Relaxed structures from a DFT study of P on B's site at the B core of the 90° Shockley partial in BAs (F-43m)

They can include metastable forms and reference structures, such as a clean host or a free molecule. Learned potentials proposed many of the starting structures, and made any amorphous part.

The defect in the dipole's cell (As288B287P, charge +2), relaxed in r2SCAN:
576
Lattice="16.5858 -16.6472 0.0114 18.557 16.6472 -0.0169 0 0 13.5337" pbc="T T T"
As 17.322 -14.203 0.022
B 19.233 -13.492 0.022
As 13.287 -11.446 0.017
As 19.15 -11.421 0.015
B 15.239 -10.74 0.018
B 21.066 -10.699 0.01
As 9.283 -8.686 0.018
As 15.208 -8.659 0.014
As 21.041 -8.647 0.008
B 17.165 -7.967 0.013
As 17.187 -5.891 0.013
As 22.989 -5.916 0.003
B 24.935 -5.261 0.02
B 7.247 -5.208 0.011
B 13.279 -5.183 0.009
B 19.149 -5.202 0.009
As 24.967 -3.21 0.03
As 6.998 -3.133 0.011
As 13.373 -3.099 0.01
As 19.233 -3.129 0.009
B 3.199 -2.422 0.024
B 15.379 -2.412 0.01
B 21.203 -2.449 0.001
As 15.585 -0.338 0.023
B 0.976 0.357 0.03
B 17.568 0.353 0.004
As 17.797 2.425 0.009
As 29.996 2.374 0.016
As 6.47 2.523 0.007
As 12.069 2.557 0.023
B 25.823 3.012 0.036
B 19.786 3.117 0.006
B 31.936 3.125 0.01
B 14.007 3.178 0.008
As 25.848 5.129 0.017
As 14.078 5.229 0.009
As 19.888 5.192 0.006
B 27.839 5.839 0.005
B 16.022 5.903 0.005
B 21.871 5.871 0.009
As 10.252 7.98 -0.007
As 16.052 7.963 0.006
As 21.899 7.956 0.006
B 12.191 8.637 0.015
B 23.871 8.64 0.011
B 17.993 8.658 0.003
As 12.183 10.676 0.032
As 17.972 10.729 0.001
As 23.836 10.733 0.004
B 14.104 11.372 -0.004
B 19.909 11.432 0.001
As 19.825 13.508 0
B 15.939 14.178 -0.007
B 26.908 -2.584 0.109
As 2.977 -0.333 0.062
B 6.682 0.432 0.071
B 11.614 0.566 0.294
As 27.214 -0.59 0.412
B 9.967 0.593 1.003
As 29.489 -0.559 1.543
As 9.331 2.568 1.533
B 7.36 5.972 1.645
As 14.405 -14.215 1.71
B 16.33 -13.5 1.713
As 16.236 -11.429 1.708
As 22.035 -11.387 1.695
B 12.257 -10.789 1.708
B 18.171 -10.73 1.707
As 12.242 -8.68 1.702
As 18.139 -8.659 1.703
As 23.932 -8.645 1.679
B 8.29 -7.976 1.71
B 14.216 -7.974 1.707
B 20.08 -7.961 1.701
B 25.875 -8.003 1.696
As 25.875 -5.975 1.705
As 8.286 -5.85 1.708
As 14.242 -5.881 1.709
As 20.099 -5.898 1.701
B 10.293 -5.185 1.662
B 16.223 -5.195 1.706
B 22.048 -5.219 1.697
As 22.116 -3.153 1.698
As 4.208 -3.107 1.726
As 16.31 -3.116 1.71
B 29.702 -2.584 1.696
B 24.067 -2.493 1.714
B 18.296 -2.426 1.701
B 12.46 -2.348 1.698
As 18.489 -0.353 1.692
As 24.239 -0.409 1.682
B 20.489 0.342 1.667
B 33.226 0.347 1.683
B 14.709 0.369 1.726
As 14.905 2.444 1.703
As 20.746 2.41 1.69
As 3.63 2.461 1.708
B 28.87 2.979 1.704
B 16.868 3.127 1.701
B 22.782 3.074 1.692
B 5.504 3.206 1.695
B 11.187 3.314 1.684
As 28.828 5.115 1.696
As 16.966 5.198 1.698
As 22.857 5.164 1.697
As 11.207 5.317 1.692
B 24.859 5.828 1.718
B 13.145 5.937 1.698
B 18.928 5.89 1.697
As 24.874 7.948 1.705
As 13.16 7.973 1.705
As 18.963 7.965 1.696
B 15.09 8.656 1.697
B 20.921 8.659 1.697
As 15.072 10.71 1.697
As 20.9 10.742 1.696
B 16.992 11.418 1.693
B 22.854 11.452 1.701
As 16.914 13.485 1.687
B 18.823 14.201 1.691
As 18.61 16.292 1.697
B 27.805 -5.322 1.755
As 27.8 -3.294 1.799
As 10.436 -3.092 1.769
B 6.159 -2.348 1.766
As 12.743 -0.275 1.772
B 3.947 0.383 1.767
As 26.738 2.312 1.776
As 6.016 -0.25 1.873
B 26.194 0.282 1.939
As 9.844 -0.231 3.031
B 9.397 -2.289 3.329
As 32.274 -0.385 3.343
B 23.306 0.304 3.344
B 30.233 0.308 3.316
B 8.345 3.285 3.254
As 8.33 5.307 3.313
As 17.327 -14.202 3.404
B 19.235 -13.488 3.408
As 13.282 -11.453 3.398
As 19.149 -11.423 3.398
B 15.236 -10.746 3.398
B 21.068 -10.716 3.393
As 9.279 -8.69 3.402
As 15.207 -8.665 3.397
As 21.038 -8.661 3.39
B 11.254 -7.974 3.392
B 17.164 -7.97 3.395
B 22.97 -7.98 3.377
As 11.275 -5.859 3.394
As 17.188 -5.895 3.395
As 22.975 -5.942 3.387
B 24.916 -5.318 3.391
B 13.267 -5.169 3.403
B 19.148 -5.203 3.392
B 7.303 -5.116 3.405
As 24.93 -3.3 3.397
As 30.639 -3.211 3.408
As 13.345 -3.073 3.432
As 19.231 -3.131 3.39
As 7.29 -2.981 3.402
B 3.181 -2.428 3.411
B 15.366 -2.404 3.409
B 21.192 -2.446 3.386
As 21.354 -0.371 3.371
As 2.96 -0.337 3.416
As 15.565 -0.331 3.442
B 0.986 0.359 3.39
B 11.793 0.4 3.44
B 17.574 0.355 3.409
As 17.802 2.426 3.393
As 23.715 2.362 3.414
As 29.964 2.382 3.377
As 12.03 2.487 3.372
As 6.464 2.565 3.394
B 13.98 3.144 3.391
B 19.794 3.116 3.386
B 31.924 3.115 3.378
As 25.842 5.124 3.435
As 14.065 5.21 3.389
As 19.894 5.194 3.387
B 27.838 5.832 3.396
B 16.014 5.89 3.389
B 21.879 5.876 3.387
B 10.251 5.971 3.377
As 10.252 7.995 3.388
As 16.047 7.954 3.388
As 21.911 7.969 3.386
B 12.195 8.637 3.401
B 17.988 8.653 3.388
B 23.888 8.669 3.391
As 12.189 10.669 3.421
As 17.968 10.724 3.385
As 23.88 10.78 3.387
B 14.102 11.382 3.396
B 19.903 11.427 3.386
As 19.817 13.501 3.383
B 15.936 14.18 3.377
B 26.827 -2.596 3.507
B 25.813 3.005 3.478
B 6.92 0.57 3.696
As 26.514 -0.593 3.813
B 8.563 0.562 4.401
As 24.227 -0.567 4.928
As 9.188 2.526 4.926
B 33.216 0.345 5.046
B 7.369 5.957 5.03
As 14.39 -14.219 5.089
B 16.322 -13.507 5.094
As 16.231 -11.434 5.092
As 22.035 -11.385 5.09
B 12.281 -10.757 5.09
B 18.168 -10.735 5.09
As 12.257 -8.664 5.085
As 18.135 -8.665 5.088
As 23.937 -8.65 5.065
B 8.287 -7.972 5.093
B 14.225 -7.966 5.087
B 20.075 -7.971 5.082
B 25.874 -7.987 5.088
As 25.874 -5.957 5.097
As 14.249 -5.88 5.089
As 20.09 -5.911 5.083
As 8.289 -5.85 5.091
B 27.809 -5.307 5.124
B 16.228 -5.195 5.087
B 22.034 -5.242 5.077
B 10.274 -5.131 5.074
As 22.086 -3.193 5.078
As 4.216 -3.122 5.087
As 16.32 -3.119 5.091
As 10.302 -3.009 5.067
B 24.025 -2.579 5.074
B 29.66 -2.508 5.087
B 6.15 -2.363 5.088
B 18.304 -2.424 5.084
B 12.35 -2.343 5.127
As 18.501 -0.351 5.092
As 29.478 -0.414 5.055
B 20.479 0.348 5.072
B 3.837 0.376 5.119
B 14.585 0.375 5.144
As 14.889 2.442 5.091
As 20.733 2.418 5.083
As 3.632 2.464 5.087
B 16.863 3.122 5.082
B 22.751 3.097 5.084
B 28.952 3.084 5.096
B 5.516 3.218 5.09
B 11.128 3.179 5.059
As 11.176 5.238 5.063
As 16.964 5.196 5.081
As 22.847 5.179 5.085
As 28.878 5.17 5.084
B 13.122 5.9 5.081
B 18.928 5.886 5.079
B 24.845 5.854 5.101
As 13.147 7.95 5.088
As 18.963 7.962 5.078
As 24.87 7.961 5.088
B 15.085 8.637 5.079
B 20.921 8.655 5.079
As 15.072 10.691 5.078
As 20.901 10.737 5.075
B 16.99 11.415 5.076
B 22.852 11.443 5.077
As 16.918 13.488 5.071
B 18.83 14.201 5.074
As 18.624 16.292 5.06
As 27.798 -3.276 5.16
As 5.79 -0.282 5.171
As 12.503 -0.255 5.241
As 26.986 2.346 5.166
B 27.529 0.305 5.327
As 8.67 -0.263 6.403
B 9.126 -2.321 6.668
As 21.434 -0.379 6.729
As 32.352 -0.378 6.748
B 23.486 0.305 6.7
B 30.411 0.304 6.716
As 23.754 2.372 6.745
B 8.342 3.259 6.658
As 8.322 5.287 6.715
As 17.324 -14.204 6.788
B 19.235 -13.493 6.787
As 13.287 -11.446 6.784
As 19.151 -11.422 6.782
B 15.239 -10.741 6.785
B 21.067 -10.7 6.776
As 9.282 -8.683 6.785
As 15.208 -8.66 6.781
As 21.041 -8.648 6.774
B 11.256 -7.97 6.77
B 17.165 -7.967 6.78
B 22.978 -7.963 6.759
As 11.278 -5.862 6.754
As 17.188 -5.892 6.78
As 22.99 -5.916 6.77
B 24.935 -5.261 6.787
B 7.253 -5.17 6.778
B 13.27 -5.177 6.776
B 19.149 -5.202 6.776
As 24.967 -3.21 6.797
As 30.64 -3.227 6.762
As 7.185 -3.079 6.771
As 13.356 -3.09 6.778
As 19.234 -3.129 6.776
B 3.208 -2.425 6.79
B 15.368 -2.412 6.777
B 21.203 -2.449 6.768
As 2.98 -0.336 6.828
As 15.581 -0.339 6.789
B 0.979 0.356 6.797
B 6.738 0.401 6.838
B 17.565 0.353 6.771
As 17.796 2.425 6.776
As 29.995 2.374 6.783
As 6.487 2.494 6.77
As 12.067 2.557 6.789
B 25.823 3.013 6.803
B 19.785 3.118 6.773
B 31.936 3.125 6.777
B 14.004 3.179 6.775
As 25.848 5.131 6.783
As 14.078 5.229 6.775
As 19.889 5.193 6.773
B 27.839 5.842 6.772
B 10.249 5.947 6.751
B 16.021 5.903 6.772
B 21.872 5.874 6.776
As 10.252 7.978 6.76
As 16.052 7.963 6.773
As 21.903 7.96 6.773
B 12.191 8.636 6.781
B 17.993 8.659 6.769
B 23.873 8.653 6.778
As 12.182 10.675 6.798
As 17.973 10.73 6.768
As 23.855 10.749 6.771
B 14.103 11.372 6.762
B 19.91 11.432 6.768
As 19.832 13.508 6.767
B 15.938 14.178 6.759
B 26.908 -2.584 6.876
B 11.609 0.573 7.059
As 27.214 -0.59 7.179
B 9.955 0.571 7.744
As 10.314 -3.009 8.341
As 29.488 -0.559 8.31
As 9.328 2.546 8.286
As 23.932 -8.647 8.444
B 10.28 -5.129 8.415
B 12.399 -2.347 8.447
As 24.239 -0.409 8.449
B 20.489 0.342 8.434
B 33.225 0.346 8.45
B 5.508 3.201 8.447
B 11.179 3.309 8.449
B 7.36 5.969 8.406
As 14.405 -14.216 8.477
B 16.331 -13.501 8.479
As 16.237 -11.429 8.474
As 22.037 -11.391 8.457
B 12.257 -10.789 8.474
B 18.171 -10.73 8.472
As 12.241 -8.679 8.464
As 18.14 -8.66 8.469
B 8.289 -7.968 8.476
B 14.216 -7.974 8.473
B 20.08 -7.961 8.467
B 25.875 -8.004 8.462
As 25.875 -5.976 8.472
As 14.24 -5.881 8.47
As 20.1 -5.898 8.467
As 8.29 -5.842 8.462
B 27.805 -5.322 8.522
B 16.222 -5.195 8.472
B 22.049 -5.219 8.463
As 22.117 -3.153 8.465
As 4.236 -3.103 8.483
As 16.309 -3.115 8.472
B 29.701 -2.584 8.463
B 24.067 -2.492 8.481
B 6.191 -2.358 8.493
B 18.296 -2.425 8.466
As 18.488 -0.352 8.457
As 12.738 -0.278 8.53
B 3.952 0.381 8.529
B 14.703 0.369 8.492
As 26.738 2.312 8.543
As 14.904 2.443 8.469
As 20.746 2.411 8.457
As 3.632 2.459 8.47
B 28.87 2.979 8.471
B 16.867 3.127 8.468
B 22.782 3.074 8.459
As 28.828 5.116 8.462
As 16.966 5.198 8.464
As 22.858 5.166 8.463
As 11.205 5.312 8.458
B 24.859 5.831 8.484
B 13.143 5.936 8.464
B 18.928 5.891 8.464
As 13.159 7.972 8.472
As 18.964 7.966 8.463
As 24.876 7.952 8.469
B 15.09 8.655 8.464
B 20.922 8.662 8.462
As 15.071 10.71 8.464
As 20.905 10.745 8.461
B 16.991 11.418 8.459
B 22.859 11.457 8.461
As 16.915 13.485 8.452
B 18.823 14.201 8.455
As 18.609 16.291 8.461
As 27.799 -3.295 8.566
As 6.018 -0.261 8.622
B 26.194 0.282 8.706
As 9.856 -0.226 9.774
B 9.392 -2.284 10.027
B 8.338 3.284 10.002
B 22.97 -7.981 10.142
As 11.273 -5.855 10.121
As 21.354 -0.37 10.138
As 32.274 -0.385 10.109
B 23.306 0.304 10.111
B 30.233 0.308 10.082
As 29.964 2.382 10.143
As 12.03 2.488 10.135
B 31.924 3.115 10.144
As 8.329 5.308 10.077
B 10.251 5.97 10.142
As 23.88 10.781 10.149
B 19.903 11.427 10.149
As 19.817 13.501 10.145
B 15.936 14.18 10.143
As 17.326 -14.202 10.169
B 19.235 -13.487 10.169
As 13.282 -11.453 10.164
As 19.149 -11.422 10.163
B 15.236 -10.746 10.164
B 21.068 -10.716 10.155
As 9.28 -8.689 10.164
As 15.207 -8.665 10.162
As 21.038 -8.662 10.156
B 11.253 -7.971 10.152
B 17.164 -7.97 10.161
As 17.188 -5.895 10.16
As 22.975 -5.942 10.153
B 24.916 -5.318 10.158
B 13.266 -5.167 10.163
B 19.148 -5.203 10.158
B 7.303 -5.115 10.161
As 24.93 -3.3 10.164
As 30.639 -3.211 10.174
As 13.343 -3.071 10.155
As 19.231 -3.131 10.156
As 7.29 -2.978 10.153
B 3.181 -2.427 10.157
B 15.365 -2.404 10.168
B 21.192 -2.446 10.152
As 2.957 -0.337 10.174
As 15.565 -0.331 10.204
B 0.984 0.359 10.155
B 11.796 0.403 10.204
B 17.574 0.355 10.175
As 17.803 2.426 10.158
As 23.716 2.362 10.18
As 6.455 2.571 10.153
B 25.813 3.005 10.244
B 13.98 3.144 10.157
B 19.794 3.116 10.152
As 25.842 5.124 10.201
As 14.065 5.21 10.155
As 19.894 5.194 10.153
B 27.838 5.833 10.163
B 16.014 5.89 10.155
B 21.879 5.877 10.153
As 10.252 7.995 10.154
As 16.047 7.954 10.154
As 21.912 7.969 10.152
B 12.195 8.637 10.168
B 17.988 8.653 10.154
B 23.888 8.67 10.156
As 12.189 10.669 10.188
As 17.968 10.725 10.15
B 14.101 11.382 10.162
B 26.827 -2.596 10.274
B 6.899 0.573 10.43
As 26.514 -0.593 10.579
B 8.545 0.591 11.09
As 10.41 -3.073 11.662
As 24.227 -0.567 11.695
As 9.187 2.56 11.69
As 12.258 -8.663 11.846
As 23.936 -8.648 11.831
B 20.075 -7.971 11.849
As 8.285 -5.854 11.844
As 14.25 -5.88 11.849
As 20.09 -5.911 11.85
B 10.284 -5.174 11.829
B 22.034 -5.242 11.844
As 22.085 -3.193 11.845
As 4.19 -3.124 11.844
B 24.025 -2.579 11.841
B 18.304 -2.424 11.85
B 6.121 -2.348 11.817
As 29.478 -0.414 11.822
B 20.479 0.347 11.838
B 33.215 0.345 11.813
As 20.734 2.417 11.849
B 16.864 3.123 11.849
B 11.136 3.182 11.825
As 11.177 5.242 11.83
As 16.964 5.197 11.847
B 13.124 5.901 11.848
B 18.928 5.886 11.845
B 7.367 5.959 11.795
As 18.962 7.962 11.844
B 15.085 8.637 11.846
B 20.921 8.653 11.844
As 15.072 10.691 11.845
As 20.896 10.735 11.84
B 16.99 11.415 11.842
B 22.848 11.44 11.838
As 16.918 13.488 11.837
B 18.829 14.202 11.837
As 18.623 16.293 11.825
As 14.39 -14.219 11.856
B 16.322 -13.507 11.86
As 16.231 -11.434 11.858
As 22.032 -11.379 11.855
B 12.282 -10.756 11.856
B 18.168 -10.735 11.856
As 18.135 -8.665 11.854
B 8.288 -7.978 11.859
B 14.225 -7.966 11.852
B 25.874 -7.987 11.854
As 25.874 -5.957 11.863
B 27.809 -5.307 11.891
B 16.228 -5.195 11.852
As 27.798 -3.276 11.927
As 16.32 -3.119 11.852
B 29.66 -2.508 11.854
B 12.404 -2.338 11.879
As 18.501 -0.351 11.858
As 5.774 -0.268 11.92
B 3.824 0.379 11.88
B 14.594 0.376 11.91
As 26.986 2.345 11.932
As 14.891 2.443 11.856
As 3.625 2.468 11.852
B 22.751 3.096 11.851
B 28.952 3.083 11.863
B 5.507 3.225 11.85
As 22.847 5.179 11.851
As 28.879 5.17 11.85
B 24.845 5.852 11.868
As 13.147 7.951 11.855
As 24.869 7.959 11.852
As 12.512 -0.25 12.001
B 27.529 0.305 12.094
As 8.631 -0.04 13.13
B 8.337 3.269 13.433
B 11.259 -7.979 13.536
B 22.978 -7.963 13.527
As 11.29 -5.874 13.519
As 30.641 -3.227 13.529
P 9.156 -2.302 13.465
As 21.434 -0.379 13.496
As 32.352 -0.377 13.515
B 23.486 0.304 13.467
B 30.411 0.304 13.483
As 23.754 2.371 13.512
As 8.319 5.297 13.485
B 10.25 5.949 13.519
